formula; symmetry; theory; result
B2NP; P-6m2; DFT-LDA; "elastic constant C44 9.64 GPa; Hill-averaged Poisson ratio 0.278"
BaPbHf2O6; P4/mmm; SevenNet-l3i5 (machine-learned potential); "elastic constant C44 73.07 GPa; Hill-averaged Poisson ratio 0.269; longitudinal sound speed in the polycrystalline material 5.522 km/s; speed of sound (shear waves, polycrystal) 3.103 km/s; Θ_D (elastic) 420.5 K"